According to GGA-PBEsol, the (11-20) surface of Ta2VO6 [P-31m] (7.7 Å film) has a work function of 4.40 eV.

According to rVV10, a sheet of InSbTe2 [P21/m] (2 layers) has a work function of 4.18 eV.

According to GGA-PBEsol, a (001) slab of Pt₂Cu [Pnma] (16.2 Å thick) has a work function of 5.12 eV.

At the v2-sregTM level, the (101) surface of Sc5Pd4Al [P4/mmm] (9.7 Å film) shows a work function of 3.81 eV.

At the r²SCAN level, Si_As in a sheet of GeAsSe (1/12 substitution) (remark: doubtful) shows a work function of 5.25 eV.

At the GGA-PBEsol level, a slab cut parallel to the (110) plane of Zr₃Fe₂Cu (slab thickness of about 9 Å) shows a work function of 4.03 eV.

At the r2SCAN+D3(BJ) level, a 2D form of Mo₂S₂SeTe [Pm] (N = 4 layers) (remark: doubtful) shows a work function of 3.81 eV.

At the r2SCAN+SOC level, a (110) slab of HfIrCuAl [F-43m] (6.6 Å thick) shows a work function of 4.20 eV.